| compound | space group | case | functional | remark | result |
|---|---|---|---|---|---|
| Cu5MgS5Se | P3m1 | (0001) in-plane biaxial strain of +1.5% | PBEsol | - | density of states within about 0.4 eV of the Fermi level 0.668 states/eV per atom; energy relative to the unstrained cell 3.079 meV/atom; mean in-plane stress, positive in tension 1.823 GPa |
| Hg3MnSe4 | P-43m | (111) in-plane biaxial strain of +1% | HSE06 | doubtful | calculated band gap 0.21 eV |
| CsTiI3 | P63/mmc | - | LDA | - | density of states within about 0.2 eV of the Fermi level 0.775 states/eV per atom; spin polarisation near the Fermi level 82.15 %; largest spin moment on one atom 1.157 μB |
| AlFe4 | I4/m | - | AM05 | doubtful: it includes the strain energy of another functional's geometry | formation energy -0.09 eV/atom |